Compound, System, Theory, Remark, Result
isolated slab with 6 metal-atom layers built from bulk ferroelectric Pca21 HfO2 in the (100) orientation, "polar axis c, 1×2 cell, bare, doped with 1 N for O and 1 F for O per 51 Å² cell, dopants in the second cation layer", LDA on r²SCAN+rVV10 geometries, not checked against measurements; the doped film is only metastable, ΔE_sol for host + HF + NH3 → N-doped host + H2O 1.805 eV per N; ΔE_vac(doped) − ΔE_vac(undoped) with ΔE_vac taken as dopant-side face minus far face -0.38 eV
substrate-free (100) film of beta-Ga2O3 (C2/m) made up of 6 cationic layers, "indexed on a 12.2 × 3.0 × 5.8 Å cell, 2×1 cell, bare, doped with 2 N for O and 1 O vacancy per 35 Å² cell, dopants in the middle layers", PBEsol on r²SCAN+rVV10 geometries, not checked against measurements, nitrogen incorporation energy with uptake of NH3 and release of H2O 1.945 eV per N; magnitude of the change in the vacuum-level step ΔE_vac due to doping 1.19 eV
a free-standing (100) film of 6 cation layers cut from polar orthorhombic (Pca21) Hf0.5Zr0.5O2, "polar axis c, Hf and Zr in alternate planes, 1×2 cell, bare, doped with 1 N for O and 1 F for O per 51 Å² cell, dopants in the outermost cation layer at the face with the lower vacuum level before doping", r²SCAN+rVV10, not checked against measurements; the doped film is only metastable, "ΔE_sol for host + HF + NH3 → N-doped host + H2O 1.144 eV per N; ΔE_vac(doped) − ΔE_vac(undoped), both taken as the originally higher-E_vac face minus the originally lower one 0.39 eV"
a free-standing (-111) film of 6 cation layers cut from monoclinic (P21/c) ZrO2, "bare, doped with 1 N for O and 1 F for O per 44 Å² cell, dopants in the outermost cation layer", LDA on r²SCAN+rVV10 geometries, not checked against measurements, ΔE_sol for host + HF + NH3 → N-doped host + H2O 0.909 eV per N; ΔE_vac(doped) − ΔE_vac(undoped) with ΔE_vac taken as dopant-side face minus far face -0.27 eV